Computed values

PBEsol predicts that Ba2BiTaO6 (space group R-3) (+2% biaxial strain in the (0001) plane, other dimensions held) has a total energy per atom referenced to zero strain of 11.44 meV atom⁻¹ and an average in-plane normal stress (+ tensile, − compressive) of 5.865 GPa.
r2SCAN gives trigonal ordered Sn$_{0.125}$Si$_{0.875}$C (space group #156) (+2.4% (0001) biaxial strain) a strain perpendicular to the (0001) plane of -0.470 %.
PBEsol predicts that CdCoF4 (space group Cmmm) (spins ferromagnetic) has a cell length a of 6.921 angstrom, a b-axis lattice constant of 6.946 angstrom, a lattice parameter c of 3.317 angstrom, a mass per unit volume of 5.152 g/cm³ and an average nearest-neighbor distance of 2.051 angstrom.
HSE06@PBE predicts that rhombohedral ordered In$_{0.5}$Al$_{1.5}$O$_{3}$ (space group #146) has a theoretical E$_{g}$ (direct) of 5.255 eV.
LAK gives In4GaP5 (space group Imm2) (-2.4% uniaxial strain along [001]) an electron band mass of 0.13 mₑ.
PBE+U gives monoclinic Cu$_{4}$V$_{3}$SbO$_{8}$ (space group #12) a maximum site-projected spin moment of 1.940 μ_B.
PET-OMat-S (machine-learned potential) predicts that Be4Se3S (space group P-43m) (-3% biaxial strain in the (111) plane) has a wavenumber of the lowest-lying optical phonon at the Brillouin zone centre (negative if imaginary) of 139.3 cm^-1.
MACE-MPA-0 (machine-learned potential) gives Ga4PAs3 (space group Pmm2) an atomic volume of 23 Å³ per atom.